Formula & Symmetry & System & Method & Remark & Result \\
\hline
MgHf$_{2}$Zr & Pmm2, orthorhombic & neutral Zr-on-Hf antisite (Zr$_{\mathrm{Hf}}$) (site 3 of 4), 24-site supercell & DFT-PBEsol & - & mean density of states in a window of roughly ±0.4 eV centred on E$_{F}$ 1.035 states/eV per atom \\
Rb & Im-3m & - & rev-vdW-DF2 & - & mean density of states in a window of roughly ±0.4 eV centred on E$_{F}$ 0.919 states/eV per atom \\
Ti$_{2}$CuAl & Cmmm, orthorhombic & - & DFT-PBE & - & mean density of states in a window of roughly ±0.4 eV centred on E$_{F}$ 0.960 states/eV per atom \\
orthorhombic NiSi & Pnma, orthorhombic & Sb-on-Si substitution (Sb$_{\mathrm{Si}}$), substituted fraction x = 1/16 & DFT-PBE & - & mean density of states in a window of roughly ±0.4 eV centred on E$_{F}$ 0.291 states/eV per atom \\
LiPd$_{2}$Sb & Fm$\bar{3}$m, cubic & neutral Li-on-Sb antisite (Li$_{\mathrm{Sb}}$), 32-site supercell & DFT-PBEsol & - & mean density of states in a window of roughly ±0.4 eV centred on E$_{F}$ 0.420 states/eV per atom \\
Hf$_{4}$AgZnAlGa$_{5}$ & P$\bar{1}$, triclinic & - & PW91 & - & mean density of states in a window of roughly ±0.4 eV centred on E$_{F}$ 0.508 states/eV per atom \\
VMnB & Fmmm, orthorhombic & - & DFT (LDA) & - & mean density of states in a window of roughly ±0.4 eV centred on E$_{F}$ 0.891 states/eV per atom; degree of spin polarisation around E$_{F}$ 3.54 %; largest on-site spin moment 0.494 Bohr magnetons \\
SiC & P6$_{3}$/mmc, hexagonal & (11$\bar{2}$0) surface, 5.7 Å thick & revPBE & doubtful & mean density of states in a window of roughly ±0.4 eV centred on E$_{F}$ 0.088 states/eV per atom \\
HfNbCN & R3m & neutral O interstitial, 28-atom cell & DFT-r2SCAN & - & mean density of states in a window of roughly ±0.4 eV centred on E$_{F}$ 0.287 states/eV per atom \\
Sr$_{2}$TiTaO$_{6}$ & P4/mmm, tetragonal & Bi-on-Sr substitution (Bi$_{\mathrm{Sr}}$), 25% Bi-doped & rVV10 & - & mean density of states in a window of roughly ±0.4 eV centred on E$_{F}$ 0.358 states/eV per atom \\
PtNiSi & P3m1, trigonal & - & r2SCAN+rVV10 & - & mean density of states in a window of roughly ±0.4 eV centred on E$_{F}$ 0.342 states/eV per atom \\
VCr & Pm$\bar{3}$m, cubic & - & DFT-r2SCAN & - & mean density of states in a window of roughly ±0.4 eV centred on E$_{F}$ 0.901 states/eV per atom; isotropically averaged Drude plasma energy 7.420 eV; ⟨ρλ⟩ (orientational average) 5.358 10⁻¹⁶ Ω m² \\
Nb$_{2}$FeNiS$_{2}$ & Pm, monoclinic & - & WC & doubtful & mean density of states in a window of roughly ±0.4 eV centred on E$_{F}$ 0.433 states/eV per atom \\
NbVN2 & P-6 & neutral Nb vacancy (site 1 of 3), 36-atom cell & vdW-DF & - & mean density of states in a window of roughly ±0.4 eV centred on E$_{F}$ 0.233 states/eV per atom \\
NbWAl$_{6}$ & P4/mmm, tetragonal & neutral Nb-on-Al antisite (Nb$_{\mathrm{Al}}$) (next to 8 Al, 2 Nb and 2 W), 32-site supercell & DFT (LDA) & - & mean density of states in a window of roughly ±0.4 eV centred on E$_{F}$ 0.418 states/eV per atom \\
face-centered cubic Ru & - & substitutional Rh (Rh$_{\mathrm{Ru}}$), substituted fraction x = 1/27 & LAK & - & mean density of states in a window of roughly ±0.4 eV centred on E$_{F}$ 1.086 states/eV per atom \\